We ran ωB97M-V/SMD//B3LYP-D4 on the second transition state in the aqueous cleavage of the Zn-O bond of Zn(OH)(H2O)2-OZn(OH)(H2O)2 (a cluster model of an oxide of In, Ga, Zn or Sn, such as IGZO or ITO) by two HF (3 further explicit waters, etchant at 1 mol/L, its parts already together, a path on which the metal first binds the new group; at this point: H transfer) and found that its WBI(Zn–O_leaving) is 0.16, its intrinsic atomic orbital (IAO) charge on the Zn center is 1.58 e and its leaving O atom charge (IAO) is -0.99 e. We ran RPBE//r2SCAN+rVV10 on the etch step (*Ge)SiCl3 + Cl(g) → *Ge• + SiCl4(g) (Cl• breaking the last Si-Ge back bond, from the Si side; once the site has reacted with 2 Cl2; Ge in place of two of the site's Si neighbours) on Si(100)-(2×1) passivated with one Cl per dimer atom (two per dimer) (1.18 nm² cell) (remark: not checked against measurements; includes the strain of a crowded layer; without the halogen atom's spin-orbit coupling) and found that its ΔE_ads before reaction (negative if bound) is -0.16 eV, its net reaction energy including product desorption, relative to the separated reactants is -5.94 eV and its energy change from the separated reactants to the products as adsorbed, desorption not included is -5.74 eV. We ran DFT-LDA on ZrO2:Ba (Pca2₁, 3.12% cation-site substitution, 1.56% of O sites vacant for charge balance) ((001) film at -3% biaxial strain, one quasi-random Zr31BaO63 cell, uniform polarization reversal with the polar and spacer layers swapping roles) (remark: not checked against measurements) and found that its energy barrier for polarization reversal is 61.3 meV per formula unit, its energy difference between the reversed and initial states at fixed dopant positions is 41.0 meV per formula unit and its Psp (half the switching charge along c) is 59.5 μC/cm². We ran optB88-vdW//rev-vdW-DF2 on the reaction SiH2F2* → SiHF2* + H* on Si-terminated MnP-type RhSi(011) (axes b < a < c) (remark: not checked against measurements) and found that its ΔE of reaction with adsorbates at infinite separation is -0.91 eV. When C on O's site next to interstitial H in bixbyite In2O3 [Ia-3] (charge -1, atom: In with 1 C at 2.15 Å and 5 O at 2.20 to 2.28 Å, 2.2 Å from the defect) is calculated with r2SCAN meta-GGA, the ground-state q_Bader(In) is 1.75 e and the Bader charge difference Δq of In (defective minus pristine crystal) is -0.18 e. We ran B3LYP-D4/C-PCM with no outer waters on [Al(C5H7O2)(OH)(H2O)3]+ (solvent: water) (octahedral, singlet, ligand bound by 2 carbonyl O; ligand, in any protonation state: acetylacetonate) and found that its largest harmonic wavenumber is 3852 cm-1. When a Ga atom (bonded to 5 O; 3.67 Å from the defect) at an O vacancy (charge +2; the missing O was bonded to 2 In and 2 Zn; nearest metals Zn at 2.3 Å, In at 2.5 Å, Zn at 2.6 Å, In at 3.1 Å and In at 3.3 Å) in amorphous indium gallium zinc oxide with an atomic ratio of In:Ga:Zn = 4:2:3 is calculated with r2SCAN meta-GGA (remark: such values missed their lab check; a learned potential made the glass), the NQCC C_Q for Ga-71 is 15.5 MHz and the electric field gradient asymmetry parameter is 0.39. We ran LC-ωPBE-D3(BJ)/SMD//B3LYP-D4 with no outer waters and a literature proton hydration energy on La(OH)3(H2O)4(aq) = La(OH)4(H2O)⁻ + 2 H2O + H⁺ (remark: the same calculation in ωB97M-V/SMD missed its lab check; the method's mean absolute error on like measurements is 4.1 log units) and found that its −log₁₀ Ka (T = 25 °C) is 11.2.